Calculated properties

compound  system  method  remark  result
C-type scandium oxide  Ag<sub>i</sub> center  DFT (r2SCAN)  the guest may have taken a host atom's site  Q<sub>Bader</sub>(Ag), q = -1 -0.38 e
YAG (YAG)  Ag<sub>Y</sub> center  DFT (r2SCAN)  -  Q<sub>Bader</sub>(Ag), q = +2 1.26 e; Q<sub>Bader</sub>(Ag), q = -1 0.99 e; Q<sub>Bader</sub>(Ag), q = -2 0.63 e
3R-molybdenum disulfide  Ag<sub>Mo</sub> center  r²SCAN+rVV10  -  Q<sub>Bader</sub>(Ag), q = +1 0.45 e; Q<sub>Bader</sub>(Ag), q = 0 0.49 e; Q<sub>Bader</sub>(Ag), q = -1 0.49 e; Q<sub>Bader</sub>(Ag), q = -2 0.48 e